CoCaSrO4 in P-1 by r²SCAN+U shifted to the HSE06 gap => direct absorption onset at α = 1 μm⁻¹ 3.20 eV, calculated absorption onset relative to the band gap 0.07 eV, direct absorption onset at α = 10 μm⁻¹ 3.63 eV, direct optical absorption coefficient α at λ = 589 nm 0.00 per μm, ideal solar cell efficiency η (thickness L = 0.5 μm, direct absorption) 2.7 %
Re2CoO8 in P-3m1 by r²SCAN+U+rVV10 shifted to the HSE06 gap => direct absorption onset at α = 1 μm⁻¹ 3.95 eV, calculated absorption onset relative to the band gap 0.13 eV, direct absorption onset at α = 10 μm⁻¹ 4.36 eV, direct optical absorption coefficient α at λ = 589 nm 0.00 per μm, ideal solar cell efficiency η (thickness L = 0.5 μm, direct absorption) 0.1 %
HfHCl3 in Ima2 by r²SCAN+rVV10 shifted to the HSE06 gap => direct absorption onset at α = 1 μm⁻¹ 5.21 eV, calculated absorption onset relative to the band gap 0.29 eV, direct absorption onset at α = 10 μm⁻¹ 5.32 eV, direct optical absorption coefficient α at λ = 589 nm 0.00 per μm, ideal solar cell efficiency η (thickness L = 0.5 μm, direct absorption) 0.0 %
double perovskite tricalcium tungstate by r²SCAN shifted to the HSE06 gap => direct absorption onset at α = 1 μm⁻¹ 4.96 eV, calculated absorption onset relative to the band gap 0.26 eV, direct absorption onset at α = 10 μm⁻¹ 5.12 eV, direct optical absorption coefficient α at λ = 589 nm 0.00 per μm, ideal solar cell efficiency η (thickness L = 0.5 μm, direct absorption) 0.0 %
PdZnLi2F8 in Cmmm by r²SCAN shifted to the HSE06 gap => direct absorption onset at α = 1 μm⁻¹ 3.65 eV, calculated absorption onset relative to the band gap 0.22 eV, direct absorption onset at α = 10 μm⁻¹ 4.63 eV, direct optical absorption coefficient α at λ = 589 nm 0.00 per μm, ideal solar cell efficiency η (thickness L = 0.5 μm, direct absorption) 0.4 %
PbNaBrF2 in P4mm by r²SCAN shifted to the HSE06 gap => direct absorption onset at α = 1 μm⁻¹ 4.89 eV, calculated absorption onset relative to the band gap 0.52 eV, direct absorption onset at α = 10 μm⁻¹ 5.31 eV, direct optical absorption coefficient α at λ = 589 nm 0.00 per μm, ideal solar cell efficiency η (thickness L = 0.5 μm, direct absorption) 0.0 %
LiFeSe2O6 in I-42d by r²SCAN+U shifted to the HSE06 gap => direct absorption onset at α = 1 μm⁻¹ 3.90 eV, calculated absorption onset relative to the band gap 0.02 eV, direct absorption onset at α = 10 μm⁻¹ 3.98 eV, direct optical absorption coefficient α at λ = 589 nm 0.00 per μm, ideal solar cell efficiency η (thickness L = 0.5 μm, direct absorption) 0.1 %
RbKB2F8 in R-3m by r²SCAN shifted to the HSE06 gap => direct absorption onset at α = 1 μm⁻¹ 11.03 eV, calculated absorption onset relative to the band gap 0.72 eV, direct absorption onset at α = 10 μm⁻¹ 11.51 eV, direct optical absorption coefficient α at λ = 589 nm 0.00 per μm, ideal solar cell efficiency η (thickness L = 0.5 μm, direct absorption) 0.0 %
LaVP2O8 in C2 by r²SCAN+U shifted to the HSE06 gap => direct absorption onset at α = 1 μm⁻¹ 5.10 eV, calculated absorption onset relative to the band gap 1.65 eV, direct absorption onset at α = 10 μm⁻¹ 5.55 eV, direct optical absorption coefficient α at λ = 589 nm 0.00 per μm, ideal solar cell efficiency η (thickness L = 0.5 μm, direct absorption) 0.2 %
YTlGeBr6 in P312 by r²SCAN+rVV10 shifted to the HSE06 gap => direct absorption onset at α = 1 μm⁻¹ 4.17 eV, calculated absorption onset relative to the band gap 0.26 eV, direct absorption onset at α = 10 μm⁻¹ 4.19 eV, direct optical absorption coefficient α at λ = 589 nm 0.00 per μm, ideal solar cell efficiency η (thickness L = 0.5 μm, direct absorption) 0.0 %
Be2Li2S3 in C2/c by r²SCAN shifted to the HSE06 gap => direct absorption onset at α = 1 μm⁻¹ 5.35 eV, calculated absorption onset relative to the band gap 0.63 eV, direct absorption onset at α = 10 μm⁻¹ 5.78 eV, direct optical absorption coefficient α at λ = 589 nm 0.00 per μm, ideal solar cell efficiency η (thickness L = 0.5 μm, direct absorption) 0.0 %
NpSr2KBr8 in P2/m by r²SCAN+rVV10 shifted to the HSE06 gap => direct absorption onset at α = 1 μm⁻¹ 5.01 eV, calculated absorption onset relative to the band gap 1.23 eV, direct absorption onset at α = 10 μm⁻¹ 5.19 eV, direct optical absorption coefficient α at λ = 589 nm 0.00 per μm, ideal solar cell efficiency η (thickness L = 0.5 μm, direct absorption) 0.0 %
Al10PtBa3O20 in C2/m by r²SCAN shifted to the HSE06 gap => direct absorption onset at α = 1 μm⁻¹ 5.21 eV, calculated absorption onset relative to the band gap 0.59 eV, direct absorption onset at α = 10 μm⁻¹ 6.46 eV, direct optical absorption coefficient α at λ = 589 nm 0.00 per μm, ideal solar cell efficiency η (thickness L = 0.5 μm, direct absorption) 0.0 %
LuI3O9 in P2_1/c by r²SCAN shifted to the HSE06 gap => direct absorption onset at α = 1 μm⁻¹ 5.24 eV, calculated absorption onset relative to the band gap 0.05 eV, direct absorption onset at α = 10 μm⁻¹ 5.34 eV, direct optical absorption coefficient α at λ = 589 nm 0.00 per μm, ideal solar cell efficiency η (thickness L = 0.5 μm, direct absorption) 0.0 %
Cu2C3N3H5I2 in P-1 by r²SCAN+rVV10 shifted to the HSE06 gap => direct absorption onset at α = 1 μm⁻¹ 3.37 eV, calculated absorption onset relative to the band gap 0.06 eV, direct absorption onset at α = 10 μm⁻¹ 4.36 eV, direct optical absorption coefficient α at λ = 589 nm 0.00 per μm, ideal solar cell efficiency η (thickness L = 0.5 μm, direct absorption) 1.8 %
Ag2CsBr3 in Cmcm by r²SCAN+rVV10 shifted to the HSE06 gap => direct absorption onset at α = 1 μm⁻¹ 3.39 eV, calculated absorption onset relative to the band gap 0.08 eV, direct absorption onset at α = 10 μm⁻¹ 4.20 eV, direct optical absorption coefficient α at λ = 589 nm 0.00 per μm, ideal solar cell efficiency η (thickness L = 0.5 μm, direct absorption) 1.8 %
VNa3O3Se in R3c by r²SCAN shifted to the HSE06 gap => direct absorption onset at α = 1 μm⁻¹ 4.09 eV, calculated absorption onset relative to the band gap 0.00 eV, direct absorption onset at α = 10 μm⁻¹ 4.12 eV, direct optical absorption coefficient α at λ = 589 nm 0.00 per μm, ideal solar cell efficiency η (thickness L = 0.5 μm, direct absorption) 0.0 %
Cs2(SH)Cl in P4/nmm by r²SCAN+rVV10 shifted to the HSE06 gap => direct absorption onset at α = 1 μm⁻¹ 5.50 eV, calculated absorption onset relative to the band gap 0.50 eV, direct absorption onset at α = 10 μm⁻¹ 6.11 eV, direct optical absorption coefficient α at λ = 589 nm 0.00 per μm, ideal solar cell efficiency η (thickness L = 0.5 μm, direct absorption) 0.0 %
TiK2Si6O15 in P2_1 by r²SCAN shifted to the HSE06 gap => direct absorption onset at α = 1 μm⁻¹ 5.58 eV, calculated absorption onset relative to the band gap 0.13 eV, direct absorption onset at α = 10 μm⁻¹ 5.96 eV, direct optical absorption coefficient α at λ = 589 nm 0.00 per μm, ideal solar cell efficiency η (thickness L = 0.5 μm, direct absorption) 0.0 %
Cu2VO5H in P2_12_12_1 by r²SCAN shifted to the HSE06 gap => direct absorption onset at α = 1 μm⁻¹ 3.36 eV, calculated absorption onset relative to the band gap 0.03 eV, direct absorption onset at α = 10 μm⁻¹ 3.76 eV, direct optical absorption coefficient α at λ = 589 nm 0.00 per μm, ideal solar cell efficiency η (thickness L = 0.5 μm, direct absorption) 1.8 %
C9H16O3 in P2_1 by r²SCAN+rVV10 shifted to the HSE06 gap => direct absorption onset at α = 1 μm⁻¹ 6.57 eV, calculated absorption onset relative to the band gap 0.10 eV, direct absorption onset at α = 10 μm⁻¹ 7.60 eV, direct optical absorption coefficient α at λ = 589 nm 0.00 per μm, ideal solar cell efficiency η (thickness L = 0.5 μm, direct absorption) 0.0 %
TaMnO4 in P-1 by r²SCAN+U shifted to the HSE06 gap => direct absorption onset at α = 1 μm⁻¹ 2.99 eV, calculated absorption onset relative to the band gap 0.24 eV, direct absorption onset at α = 10 μm⁻¹ 4.09 eV, direct optical absorption coefficient α at λ = 589 nm 0.00 per μm, ideal solar cell efficiency η (thickness L = 0.5 μm, direct absorption) 5.0 %
Sm3ONSe2 in C2/m by r²SCAN shifted to the HSE06 gap (remark: 4f levels left out) => direct absorption onset at α = 1 μm⁻¹ 3.14 eV, calculated absorption onset relative to the band gap 0.28 eV, direct absorption onset at α = 10 μm⁻¹ 3.32 eV, direct optical absorption coefficient α at λ = 589 nm 0.00 per μm, ideal solar cell efficiency η (thickness L = 0.5 μm, direct absorption) 3.7 %
tetragonal bismuth oxybromide in P4/nmm by r²SCAN+rVV10 shifted to the HSE06 gap => direct absorption onset at α = 1 μm⁻¹ 3.80 eV, calculated absorption onset relative to the band gap 0.76 eV, direct absorption onset at α = 10 μm⁻¹ 4.29 eV, direct optical absorption coefficient α at λ = 589 nm 0.00 per μm, ideal solar cell efficiency η (thickness L = 0.5 μm, direct absorption) 0.3 %